Calculated properties

crystal; space group; system; theory; remark; result
tetragonal MgAl2GeN4; I-42m; (100) surface plane, slab thickness = 6.8 Å; DFT-LDA; -; WF 6.08 eV
orthorhombic Sn3CuO4; Amm2; nanosheet, thickness of 2 layers; r2SCAN+SOC; -; average DOS within approximately ±0.2 eV of the Fermi level 0.167 states/eV per atom
orthorhombic La7Ni16; Fmm2; Pt_Ni (6-fold site), 1/32 substitution; r2SCAN+rVV10; -; average DOS within approximately ±0.4 eV of the Fermi level 0.611 states/eV per atom
orthorhombic HfTi2GeO8; Pmm2; Si_Ge, 1/4 substitution; GGA-PBEsol; -; energy of substitution -2.66 eV
tetragonal LaRhPdP2; P4/nmm; (100) surface plane, slab thickness = 4.2 Å; rVV10; doubtful: it includes the strain energy of another functional's geometry; surface energy 1.26 J/m²
Hf2ZrNbN4; P-6m2; (11-20) surface, 6.2 Å film; r²SCAN; -; "average nearest-neighbor distance 2.109 Å; slab thickness between the outermost nuclei 4.712 Å; shortest interatomic distance 1.983 Å"
orthorhombic NaCuZrTe3; Pnma; -; SCAN+rVV10; -; calculated min. direct gap 0.220 eV
monoclinic Rb3KZn2Pb2; Pm; -; HSE; -; enthalpy of formation -0.15 eV per atom
orthorhombic KAgCO3 (silver potassium carbonate); Ibca; N_O (4-fold site), 1/12 substitution; HSE; -; energy of substitution 4.03 eV
CsHg2InTe4; I222; neutral Cs vacancy, 32-atom cell; optPBE-vdW; -; "calculated maximum bandgap in the neighbourhood of the Fermi energy 1.289 eV; calculated ε(lowest unoccupied) − ε(highest occupied) 0.000 eV"
tetragonal Nb3Au2; I4/mmm; Co_Au, with 25% cobalt; GGA-PBEsol; -; average DOS within approximately ±0.4 eV of the Fermi level 0.886 states/eV per atom
rhombohedral Sc2Pd3Sn2; R3m; (11-20) surface plane, slab thickness = 4.5 Å; r2SCAN+SOC; doubtful: it includes the strain energy of another functional's geometry; surface energy 1.22 J/m²